TiCuAl(112̄0) surface (space group P6̄m2), 4.2-Å-thick slab by LDA -> DOS within ~0.2 eV of EF 1.332 states/eV per atom
Ag₄Zn₅Al(1 1 0) surface (space group P4/mmm), 3.9-Å-thick slab by LDA (remark: doubtful) -> DOS within ~0.2 eV of EF 0.313 states/eV per atom
MoPt₃Cu₂(1 0 1) surface (space group P4/mmm), 10.7-Å-thick slab by OFR2 -> DOS within ~0.2 eV of EF 0.702 states/eV per atom
Sc₃Ru₂PdIn₃(101̄0) surface (space group P6̄2m), 19.8-Å-thick slab by HSE06 -> DOS within ~0.2 eV of EF 0.532 states/eV per atom